| Crystal | Space group | System | Theory | Average volume per atom [Å^3/atom] |
|---|---|---|---|---|
| tetragonal VCoGa2 | #123 | - | DFT-PBEsol | 12.5 |
| rhombohedral HfSnPtSe6 | #146 | - | HSE06+D3(BJ) | 23.2 |
| Ir5CuAl4 | P4/mmm | - | DFT-r2SCAN | 13.3 |
| trigonal SnGe | #156 | at 1.5 GPa | DFT (LDA) | 26.7 |
| tetragonal MgIn2Se4 | #82 | - | DFT-r2SCAN | 28.9 |
| rhombohedral Au3TaSSe3 | #160 | - | DFT-PBEsol | 26.6 |
| cubic WAl | #227 | - | PET-OMAD-S (machine-learned potential) | 15.0 |
| monoclinic HfZr3GeSi | #5 | - | DFT-PBEsol | 19.0 |
| monoclinic TiNbSe4 | #10 | +2% biaxial strain in the (001) plane | HSE06+D3(BJ) | 20.6 |
| trigonal In3P2As | #164 | +0.5% uniaxial strain along [0001] | DFT-r2SCAN | 21.5 |
| tetragonal CuAgIn2S4 | #82 | - | DFT-HSE06 | 23.1 |
| monoclinic Al2B2PAs3 | #8 | - | MACE-MPA-0 (machine-learned potential) | 17.9 |